Formula, Symmetry, Theory, Remark, Result
Ir₄ZnGa₃, P4/mmm, PET-MAD-S 1.6 (machine-learned potential), without LO-TO splitting, maximum zone-center phonon frequency (no LO-TO splitting) 263 1/cm
WNi₃, Pm3̄n, PET-OMat-S (machine-learned potential), -, lowest zone-center optical phonon frequency (negative if imaginary) 99.77 1/cm
Mo₅SSe₄Te₅, P3m1, rev-vdW-DF2, "doubtful: the average over energy may be far from the value at the Fermi level itself, and can even change the other way", DOS near EF (about ±0.4 eV) 0.560 states/eV per atom
SnGe₅Se₅Te, P2/m, r2SCAN meta-GGA, -, reflectance (589 nm) 73.67 %; refractive index n (λ = 589 nm) 4.514; Im(ñ) at 589 nm 6.178; refractive index n (λ = 193 nm) 0.907; Im(ñ) at 193 nm 1.302